First-principles data

Compound	Symmetry	Functional	Result
tetragonal zirconium nickel phosphide ZrNi4P2	#136	r2SCAN meta-GGA	first moment of the normalized zirconium partial phonon density of states 158 cm-1; first moment of the normalized nickel partial phonon density of states 201 cm-1; first moment of the normalized phosphorus partial phonon density of states 326 cm-1
perovskite LaErO3	-	r2SCAN meta-GGA	first moment of the normalized lanthanum partial phonon density of states 129 cm-1; first moment of the normalized erbium partial phonon density of states 146 cm-1; first moment of the normalized oxygen partial phonon density of states 363 cm-1
monoclinic lithium nickel oxide LiNiO2	#12	r2SCAN+U	first moment of the normalized lithium partial phonon density of states 339 cm-1; first moment of the normalized nickel partial phonon density of states 307 cm-1; first moment of the normalized oxygen partial phonon density of states 442 cm-1
alpha-VO(SO4)	P4/n	r2SCAN+U+rVV10	first moment of the normalized vanadium partial phonon density of states 332 cm-1; first moment of the normalized sulfur partial phonon density of states 689 cm-1; first moment of the normalized oxygen partial phonon density of states 524 cm-1